Calculated properties

* WY₆O₁₂ (R3̄): HSE06 hybrid DFT calculated band gap 4.56 eV
* Cs2Mg(CO3)2 (R-3m): HSE06+D3 calculated band gap 6.01 eV
* Tl₂Pd(100) surface (I4/mcm): DFT (PBE) surface energy 0.45 J/m²
* Ti3Nb2Sn3 (P63/mcm): DFT-LDA density 7.58 g/cm³, states at Fermi level 0.83 per eV per atom
* Ba3PN (P21/c), (001) surface: r²SCAN+rVV10 surface energy 0.54 J/m²
* LiPaO3 (Cmcm): the learned potential PET-MAD, at its own relaxed structure and not DFT's volume in a learned potential, at its own relaxed structure 11.46 Å³ per atom, formation energy in a learned potential, at its own relaxed structures -3.480 eV per atom, energy above rivals in a learned potential, at its own relaxed structures -50 meV per atom
* MoSiB (Cmcm): DFT (PBE) volume 11.1 Å³ per atom
* Al₂PdLa(010) surface (Cmcm): RPBE (remark: on (010), nearest to Al) barrier to splitting adsorbed N2 in RPBE 0.44 eV, energy of N2's fragments side by side in RPBE -2.74 eV
* CuCeAs₂(001) surface (P4/nmm): r²SCAN+rVV10 surface energy 1.36 J/m²
* Ta₄Pb₃O₁₃ (R3m): r2SCAN meta-GGA calculated band gap 3.47 eV
* Al₄CoTc (F222): r2SCAN meta-GGA net moment 0.00 μB per atom
* Ni₃Mg₂Tb₂Ca (Cm): DFT (PBEsol) volume 20.0 Å³ per atom
* baddeleyite-type scandium oxyfluoride: GW (G₀W₀@r²SCAN) calculated band gap 7.39 eV
* strontium oxide (SrO) (P6₃/mmc): r2SCAN meta-GGA net moment 0.00 μB per atom
* Al₆LaSr (P6̄m2): r2SCAN meta-GGA volume 23.1 Å³ per atom
* PtBaLi (P4/nmm): r2SCAN meta-GGA net moment 0.00 μB per atom